Simulation summary

Within r²SCAN+rVV10, the etch step (*P)2(*PH)GaBr → the surface without it + GaBr(g) (GaBr leaving; once the site has reacted with 1 HBr) on bare GaP(110) (1.25 nm² cell) (remark: a structure isn't fully relaxed; it's only for a move to another site; its electronic state is in doubt; the saddle may be that of another motion) is found to have a Ga-P distance at the transition state (a bond that the reaction breaks, shortest of 3) of 2.94 Å, a Ga-P distance at the transition state (a bond that the reaction breaks, longest of 3) of 5.17 Å and a lower bound on the transition state's imaginary frequency of 182 cm-1.